First-principles data

Cr3Cu3Li4O16Sb2 in No. 8 was studied in r²SCAN+U, where its mean Bader basin volume (Li) equals 2.9 Å³, its mean Bader basin volume (Cu) equals 8.0 Å³, its mean Bader basin volume (Cr) equals 7.4 Å³, its mean Bader basin volume (Sb) equals 9.3 Å³ and its mean Bader basin volume (O) equals 12.8 Å³.